We ran HSE06-D3(BJ)//r2SCAN+rVV10 on the etch reaction MnCl2(s) + PEt3(g) → MnCl2(PEt3)(g) of bulk MnCl2 (R-3m) (remark: only r2SCAN+rVV10 has a lab check's verdict) and found that its overall reaction energy per atom removed is 1.10 eV.
When the reaction Ga* + 3 F* + 3 Hacnac(g) → Ga vacancy + Ga(acnac)3(g) + 3 HF(g) (acnac = 4-iminopent-2-en-2-olate) at a top Ga atom (originally bonded to 3 F and 2 O) on surface-fluorinated β-Ga2O3(010), 11.6 F nm⁻² (cell area 1.37 nm²) is calculated with ωB97M-V//r2SCAN+rVV10 (remark: r2SCAN+rVV10 missed its lab check on which materials etch; the surface is metastable, as it has a lower form), the overall reaction energy per atom removed is 4.04 eV.
We ran ωB97M-V//r2SCAN+rVV10 on the etch reaction CuCl(s) + Htfac(g) → Cu(tfac)(g) + HCl(g) (tfac = trifluoroacetylacetonate) of CuCl (bulk) (F-43m) (remark: only r2SCAN+rVV10 has a lab check's verdict) and found that its overall reaction energy per atom removed is 2.51 eV.
When the reaction Sn* + 4 F* + 3 HBr(g) → Sn vacancy + SnFBr3(g) + 3 HF(g) at a top Sn atom (originally bonded to 6 F) on SnF4 surface with (001) orientation (cell area 1.65 nm²) is calculated with ωB97M-V//r2SCAN+rVV10 (remark: r2SCAN+rVV10 missed its lab check on which materials etch), the overall reaction energy per atom removed is 2.56 eV.
We ran ωB97M-V//r2SCAN+rVV10 on the reaction Zr* + 4 F* + 2 HI(g) → Zr vacancy + ZrF2I2(g) + 2 HF(g) at a top Zr atom (originally bonded to 6 F; already out on the surface, 6.4 Å from its lattice site) on fluorinated m-ZrO2(-111) with 18.0 F/nm² (for a reconstructed variant of the surface, lateral cell area 1.33 nm²) (remark: r2SCAN+rVV10 missed its lab check on which materials etch; the surface has many rebuilt forms, and lower ones may exist; the surface is metastable, as it has a lower form) and found that its overall reaction energy per atom removed is 3.25 eV.
We ran r2SCAN+rVV10 on the etch reaction CaF2(s) + H(Me2amd)(g) → CaF(Me2amd)(g) + HF(g) (Me2amd = N,N'-dimethylacetamidinate) of CaF2 (bulk) (Fm-3m) and found that its overall reaction energy per atom removed is 4.87 eV.
When the reaction Hf* + 4 F* + 4 HCl(g) → Hf vacancy + HfCl4(g) + 4 HF(g) at a top Hf atom (originally bonded to 6 F) on HfF4(-111) (1.78 nm² cell) is calculated with RPBE//r2SCAN+rVV10 (remark: r2SCAN+rVV10 missed its lab check on which materials etch), the overall reaction energy per atom removed is 2.06 eV.
When the reaction Pb* + 2 F* + H(Me2amd)(g) → Pb vacancy + PbF(Me2amd)(g) + HF(g) (Me2amd = N,N'-dimethylacetamidinate) at a top Pb atom (originally bonded to 7 F) on β-PbF2(111) slab (cell area 1.35 nm²) is calculated with RPBE//r2SCAN+rVV10 (remark: r2SCAN+rVV10 missed its lab check on which materials etch; may include a rearrangement of the surface; the vacancy's form may be peculiar to r2SCAN+rVV10), the overall reaction energy per atom removed is 3.23 eV.
We ran HSE06-D3(BJ)//r2SCAN+rVV10 on the reaction Cu* + HCl(g) + 2 pyridine(g) → Cu vacancy holding 1 H + CuCl(py)2(g) (py = pyridine) at a top Cu atom (originally bonded to 1 O) on clean Cu2O(111) (cell area 1.24 nm²) (remark: not checked against measurements; its electronic state is in doubt) and found that its overall reaction energy per atom removed is 0.01 eV.
When the reaction Hf* + 4 F* + 3 Si(CH3)3(OCH3)(g) → Hf vacancy + HfF(OCH3)3(g) + 3 SiF(CH3)3(g) at a top Hf atom (originally bonded to 6 F) on amorphous HfF4 (1.39 nm² cell) is calculated with rev-vdW-DF2//r2SCAN+rVV10 (remark: r2SCAN+rVV10 missed its lab check on which materials etch; one site of one small amorphous model), the overall reaction energy per atom removed is 1.95 eV.
We ran ωB97M-V//r2SCAN+rVV10 on the etch reaction GaF3(s) + 2 N2H4(g) → GaF3(N2H4)2(g) of GaF3 (bulk) (R-3c) (remark: only r2SCAN+rVV10 has a lab check's verdict) and found that its overall reaction energy per atom removed is 0.02 eV.
We ran HSE06-D3(BJ)//r2SCAN+rVV10 on the etch reaction ScF3(s) + NH3(g) → ScF2(NH2)(g) + HF(g) of ScF3 (bulk) (Pm-3m) (remark: only r2SCAN+rVV10 has a lab check's verdict) and found that its overall reaction energy per atom removed is 4.92 eV.
When the reaction La* + 3 HCl(g) + pyridine(g) → La vacancy holding 3 H + LaCl3(py)(g) (py = pyridine) at a top La atom (originally bonded to 6 O) on bare h-La2O3(0001) slab (cell area 1.20 nm²) is calculated with rev-vdW-DF2//r2SCAN+rVV10 (remark: not checked against measurements), the overall reaction energy per atom removed is -2.19 eV.
When the reaction Sn* + 4 F* + 2 HNMe2(g) → Sn vacancy + SnF2(NMe2)2(g) + 2 HF(g) at a top Sn atom (originally bonded to 5 O and 1 F) on fluorinated (110) face of rutile-phase SnO2 carrying 9.3 fluorine atoms per square nanometer (cell area 1.29 nm²) is calculated with rev-vdW-DF2//r2SCAN+rVV10 (remark: r2SCAN+rVV10 missed its lab check on which materials etch; sensitive to the slab's thickness), the overall reaction energy per atom removed is 5.40 eV.
When the reaction Al* + 3 F* + 2 SiCl4(g) → Al vacancy + AlFCl2(g) + 2 SiFCl3(g) at a top Al atom (originally bonded to 6 F) on (01-12) surface of α-AlF3 at its hexacoordinate site (cell area 1.92 nm²) is calculated with r2SCAN+rVV10 (remark: this method missed its lab check on which materials etch), the overall reaction energy per atom removed is 5.11 eV.
We ran HSE06-D3(BJ)//r2SCAN+rVV10 on the reaction In* + 3 F* + 2 CH3SH(g) → In vacancy + InF(SCH3)2(g) + 2 HF(g) at a top In atom (originally bonded to 6 F) on InF3 surface with (01-12) orientation (cell area 1.17 nm²) (remark: r2SCAN+rVV10 missed its lab check on which materials etch) and found that its overall reaction energy per atom removed is 3.83 eV.
We ran RPBE//r2SCAN+rVV10 on the etch reaction MgCl2(s) + 2 H2O(g) → Mg(OH)2(g) + 2 HCl(g) of MgCl2 (bulk) (R-3m) (remark: only r2SCAN+rVV10 has a lab check's verdict) and found that its overall reaction energy per atom removed is 3.28 eV.
When the etch reaction W(s) + 5 CO(g) → W(CO)5(g) of bulk W (Im-3m) is calculated with RPBE//r2SCAN+rVV10 (remark: not checked against measurements), the overall reaction energy per atom removed is -2.63 eV.
When the etch reaction 1/2 Y2O3(s) + 3 CH3OH(g) → Y(OCH3)3(g) + 1.5 H2O(g) of Y2O3 (bulk) (Ia-3) is calculated with r2SCAN+rVV10, the overall reaction energy per atom removed is 2.91 eV.
When the reaction Zr* + 4 F* + 3 Ga(NMe2)3(g) → Zr vacancy + ZrF(NMe2)3(g) + 3 GaF(NMe2)2(g) at a top Zr atom (originally bonded to 6 F) on amorphous-state ZrF4 (cell area 1.39 nm²) is calculated with r2SCAN+rVV10 (remark: this method missed its lab check on which materials etch; one site of one small amorphous model), the overall reaction energy per atom removed is 4.31 eV.
When the reaction Zn* + 2 F* + N2H4(g) → Zn vacancy + ZnF2(N2H4)(g) at a top Zn atom (originally bonded to 5 F) on ZnF2 surface with (110) orientation (cell area 1.65 nm²) is calculated with rev-vdW-DF2//r2SCAN+rVV10 (remark: not checked against measurements), the overall reaction energy per atom removed is 2.16 eV.
When the etch reaction CdF2(s) + 2 pyridine(g) → CdF2(py)2(g) (py = pyridine) of CdF2 (bulk) (Fm-3m) is calculated with r2SCAN+rVV10, the overall reaction energy per atom removed is 1.40 eV.
When the reaction La* + 3 F* + 3 NH3(g) → La vacancy + La(NH2)3(g) + 3 HF(g) at a top La atom (originally bonded to 9 F) on LaF3(0001) (1.33 nm² cell) is calculated with RPBE//r2SCAN+rVV10 (remark: r2SCAN+rVV10 missed its lab check on which materials etch), the overall reaction energy per atom removed is 7.74 eV.
When the reaction La* + 3 Cl* + PEt3(g) → La vacancy + LaCl3(PEt3)(g) at a top La atom (originally bonded to 8 Cl) on LaCl3 surface with (10-10) orientation (cell area 1.96 nm²) is calculated with HSE06-D3(BJ)//r2SCAN+rVV10 (remark: not checked against measurements), the overall reaction energy per atom removed is 3.65 eV.
We ran HSE06-D3(BJ)//r2SCAN+rVV10 on the reaction Cu* + 2 Cl* + 2 CF3COOH(g) → Cu vacancy + Cu(CF3COO)2(g) + 2 HCl(g) at a top Cu atom (originally bonded to 4 Cl) on CuCl2 surface with (001) orientation (cell area 1.67 nm²) (remark: r2SCAN+rVV10 missed its lab check on which materials etch; a lower magnetic state may exist; its electronic state is in doubt) and found that its overall reaction energy per atom removed is 3.95 eV.
We ran RPBE//r2SCAN+rVV10 on the reaction Sr* + 2 F* + iPrOH(g) → Sr vacancy + SrF(OiPr)(g) + HF(g) at a top Sr atom (originally bonded to 7 F) on SrF2 surface with (111) orientation (cell area 1.29 nm²) (remark: r2SCAN+rVV10 missed its lab check on which materials etch) and found that its overall reaction energy per atom removed is 5.78 eV.
When the reaction Ti* + 4 F* + 3 SiI4(g) → Ti vacancy + TiFI3(g) + 3 SiFI3(g) at a top Ti atom (originally bonded to 4 O and 2 F) on fluorinated anatase TiO2(101) carrying 10.3 F/nm² (cell area 1.16 nm²) is calculated with HSE06-D3(BJ)//r2SCAN+rVV10 (remark: r2SCAN+rVV10 missed its lab check on which materials etch), the overall reaction energy per atom removed is 3.16 eV.
When the reaction Y* + 3 F* + 3 SiI4(g) → Y vacancy + YI3(g) + 3 SiFI3(g) at a top Y atom (originally bonded to 8 F) on YF3 surface with (010) orientation (cell area 1.66 nm²) is calculated with RPBE//r2SCAN+rVV10 (remark: r2SCAN+rVV10 missed its lab check on which materials etch), the overall reaction energy per atom removed is 2.54 eV.